According to r²SCAN, BaAu2Sn2 (space group P4/nmm) has a states at the Fermi level of 0.43 per eV per atom. According to r²SCAN, SrPdIn3 (space group I4mm) has a states at the Fermi level of 0.43 per eV per atom. According to r²SCAN, ScZr2Pd3 (space group P4/mmm) has a states at the Fermi level of 0.81 per eV per atom. According to r²SCAN+rVV10, K2Pu2VS6 (space group C2/m) has a states at the Fermi level of 0.29 per eV per atom. According to r²SCAN, Pd4Si (space group Cmmm) has a states at the Fermi level of 0.37 per eV per atom. According to r²SCAN, Mn2CoIr9 (space group P4/mmm) has a states at the Fermi level of 0.84 per eV per atom. At the r²SCAN level, CaZr4N5 (space group Immm) shows a states at the Fermi level of 0.26 per eV per atom. At the r²SCAN level, Y2Co2In (space group Immm) shows a states at the Fermi level of 0.77 per eV per atom. According to r²SCAN, RhPtSb2 (space group P-3m1) has a states at the Fermi level of 0.45 per eV per atom. At the r²SCAN level, Mg4Cu2Zn3 (space group C2/m) shows a states at the Fermi level of 0.26 per eV per atom. At the r²SCAN level, Ba3AgAu (space group Pnma) shows a states at the Fermi level of 0.76 per eV per atom. According to r²SCAN, Ti2NbAs2 (space group P4/mbm) has a states at the Fermi level of 0.58 per eV per atom. At the r²SCAN level, Sr3Zn2In2 (space group C2/m) shows a states at the Fermi level of 0.61 per eV per atom. According to r²SCAN, Y2Zn2Ga (space group C2/m) has a states at the Fermi level of 0.69 per eV per atom. According to r²SCAN, Y2InSn (space group P21/m) has a states at the Fermi level of 0.68 per eV per atom. According to r²SCAN+rVV10, ordered HgTe0.5S0.5 (space group I-42d) has a states at the Fermi level of 0.004 per eV per atom.